DFT results

* O interstitial in low-density amorphous InGaZnO4 (5.53 g/cm³), avg. over sites: HSE (remark: a learned potential made the glass; not checked against measurements, and a related check on crystals missed; the RPA puts such levels lower in energy) trap depth E_c − E_t (0/2-) 1.10 eV